Q: What does HSE12s give for orthorhombic C2Cr3 (space group Cmcm) (remark: doubtful: the run may have ended in a false, metastable or unconverged electronic or spin state)?
A: The average DOS within approximately ±0.4 eV of the Fermi level is 0.461 states/eV per atom.

Task: estimate the PBEsol result for a neutral gallium monovacancy (site 2 of 2) in triclinic CaGa4 (space group P-1) (Ga-rich limit, 25-atom supercell).
Answer: defect formation energy 0.66 eV

Task: estimate the HSE06 result for a (101)-oriented surface of tetragonal CoNi2V3 (space group P4/mmm) (9.8 Å thin film) (remark: doubtful: it includes the strain energy of another functional's geometry).
Answer: surface formation energy 3.20 J/m^2

Q: What does r²SCAN give for a neutral scandium monovacancy in tetragonal AgNiSc2 (space group P4/mmm) (32-atom supercell)?
A: The average outward displacement of the defect's nearest neighbors is -0.061 angstrom and the maximum host-atom displacement is 1.213 angstrom.

Task: estimate the HSE06 result for a (010)-oriented surface of orthorhombic Al4HfNi2Y (space group Amm2) (6.1 Å thin film).
Answer: theoretical band-gap energy 0.00 eV

Task: estimate the HSE06 result for arsenic replacing germanium (9-fold site) in trigonal CoGeW (space group P31m) (1 of 9 replaced).
Answer: maximum site-projected spin moment 1.618 μ_B

Task: estimate the vdW-DF2 result for indium replacing zinc (8-fold site) in tetragonal AgAu5Zn4 (space group P4/mmm) (1 of 16 replaced) (remark: doubtful: it includes the strain energy of another functional's geometry).
Answer: energy of substitution 0.48 eV

Q: What does r²SCAN give for orthorhombic Co2Pt (space group Pnma)?
A: The cell volume per atom is 12.5 A^3/atom.

Q: What does HISS give for neutral interstitial silver in tetragonal Ag4CaPd2 (space group I4/mmm) (28-atom supercell)?
A: The average DOS within approximately ±0.4 eV of the Fermi level is 0.251 states/eV per atom.

Q: What does LDA give for a (110)-oriented surface of tetragonal GaMg4Sn5 (space group P4/mmm) (9.4 Å thin film) (remark: doubtful)?
A: The average DOS within approximately ±0.2 eV of the Fermi level is 0.327 states/eV per atom.

Task: estimate the PBEsol result for cubic AlCuNiZn (space group F-43m).
Answer: cell volume per atom 12.1 A^3/atom

Task: estimate the PBEsol+DMFT result for monoclinic Hf3Mn2S8 (space group C2/m).
Answer: largest screened d-shell local moment in the paramagnetic phase 4.761 μ_B and instantaneous d-shell moment (maximum over sites) 4.786 μ_B

Task: estimate the PBEsol result for cubic RuV3 (space group Fm-3m).
Answer: average DOS within approximately ±0.4 eV of the Fermi level 0.667 states/eV per atom

Q: What does PBEsol give for gold replacing nickel (site 2 of 2) in hexagonal Cu5Ni3Pt2 (space group P-6m2) (11.1% Au doping)?
A: The average DOS within approximately ±0.4 eV of the Fermi level is 0.905 states/eV per atom.

Task: estimate the r²SCAN result for a (010)-oriented film of Rh3ScY2 (around 14 Å thick, {110} surface in the parent cubic setting, substitutional Ir on the outermost Rh sites).
Answer: vacuum work function 3.44 eV

Task: estimate the r²SCAN result for a neutral ruthenium monovacancy (next to 4 Al, 2 Nb and 2 Ti) in monoclinic Al3NbRu6Ti2 (space group C2/m) (24-atom simulation cell, with respect to the elemental phases).
Answer: defect formation energy 2.57 eV

Q: What does PBEsol give for monoclinic BiIn (space group P2/m)?
A: The average DOS within approximately ±0.4 eV of the Fermi level is 0.501 states/eV per atom.

Q: What does rev-vdW-DF2 give for the (11-20) surface of Si3CGe2 (space group P3m1) (5.5 Å film) (remark: doubtful: it includes the strain energy of another functional's geometry)?
A: The surface formation energy is 0.84 J/m^2.

Q: What does PBEsol give for neutral interstitial hydrogen in rocksalt HK (K-rich limit, 32-atom supercell)?
A: The defect formation energy is 1.68 eV.

Q: What does r²SCAN give for a (001)-oriented surface of orthorhombic CaCuO2 (space group Cmcm) (5.7 Å thin film)?
A: The mean distance to the closest neighbouring atom is 1.980 angstrom, the height difference between the highest and lowest nuclei in the film is 3.919 angstrom and the shortest nearest-neighbor distance is 1.824 angstrom.

Task: estimate the PET-OMAD-S (machine-learned potential) result for tetragonal Cu2Pt3W (space group P4/mmm).
Answer: E_f -0.21 eV per atom

Task: estimate the PBEsol result for tetragonal Fe3MnNi3Pt (space group P4mm).
Answer: cell volume per atom 11.7 A^3/atom

Task: estimate the r2SCAN+SOC result for Pt4Cu5 (space group I4/mmm) (remark: doubtful: it includes the strain energy of another functional's geometry).
Answer: E_f -0.12 eV per atom

Task: estimate the r²SCAN result for In3Ga3S8 (space group Imm2).
Answer: average DOS within approximately ±0.4 eV of the Fermi level 0.271 states/eV per atom